First-principles data

crystal & theory & remark & result \\
\hline
substitutional defect Sc_Mo in an unsupported 2H-MoSe2 sheet one monolayer thick & HSE & not checked against measurements & formation energy when neutral (from hcp Sc and bcc Mo) 0.04 eV \\
substitutional defect Cu_W in an unsupported 2H-WSe2 sheet one monolayer thick & r2SCAN+rVV10 & not checked against measurements & formation energy when neutral (from fcc Cu and bcc W) 4.59 eV \\
substitutional defect Co_Mo in an unsupported 2H-MoTe2 sheet one monolayer thick & HSE & a hybrid suits the metal reservoir poorly; a lower bound, as the guest's own compounds aren't counted; not checked against measurements & formation energy when neutral (Mo-rich, with Co from hcp Co) 2.20 eV; formation energy when neutral (Te-rich, with Co from hcp Co) 1.20 eV \\
substitutional defect Pt_Mo in an unsupported 2H-MoS2 sheet one monolayer thick & rev-vdW-DF2 & not checked against measurements & formation energy when neutral (from fcc Pt and bcc Mo) 5.01 eV \\